DFT results

Task: estimate the HSE06 result for the point defect Al$_{Ga}$ in zinc-blende gallium(III) arsenide (space group #216) (charge state q = 0).
Answer: separation between the aluminum atom and each of its 4 nearest arsenic atoms 2.45 Å and k$_{stretch}$(Al–As) for the 4 nearest As atoms 6.2 eV/Å²

Task: estimate the HSE06 result for zinc-blende aluminum arsenide.
Answer: separation between the aluminum atom and each of its 4 nearest arsenic atoms 2.46 Å and k$_{stretch}$(Al–As) for the 4 nearest As atoms 5.9 eV/Å²